First-principles data

At the scalar-relativistic r2SCAN level, a single gas-phase pair of neutral H and W atoms (most stable electronic state found) shows a highest occupied molecular orbital (HOMO) energy at r = 0.3 Å of -4.71 eV, a highest occupied molecular orbital (HOMO) energy at r = 0.35 Å of -4.67 eV, a highest occupied molecular orbital (HOMO) energy at r = 0.4 Å of -4.57 eV, a highest occupied molecular orbital (HOMO) energy at r = 0.45 Å of -4.30 eV, a highest occupied molecular orbital (HOMO) energy at r = 0.5 Å of -4.24 eV and a highest occupied molecular orbital (HOMO) energy at r = 0.6 Å of -4.12 eV. According to harmonic transition-state theory on rev-vdW-DF2, the reaction Ti(Cp)* → Ti* + (Cp)* on Si-terminated C54-TiSi2(111) (remark: this method missed its lab check on barriers; the surface itself rearranges) has a common logarithm of the rate constant of the back reaction in s⁻¹ per site, at 300 °C and unit coverages of 10.5. At the HSE06 on r2SCAN geometries level, a Zn atom (bonded to 4 O; 3.75 Å from the defect) at an O vacancy (charge 0; the missing O was bonded to 4 Zn; nearest metals Zn at 1.7 Å, Zn at 1.9 Å, Zn at 1.9 Å, Zn at 3.0 Å and In at 3.4 Å) in amorphous phase of In-Ga-Zn-O with 1:1:4 cation stoichiometry (remark: such values missed their lab check; a learned potential made the glass) shows a ⁶⁷Zn C_Q of 18.9 MHz. According to B2GP-PLYP-D3(BJ)//ωB97X-D3(BJ), the gas-phase dissociative ionization e⁻ + InH2(NEtMe) → InH(NEtMe) + H⁺ + 2 e⁻ (remark: not checked against measurements) has a 0 K thermochemical threshold energy of 16.51 eV.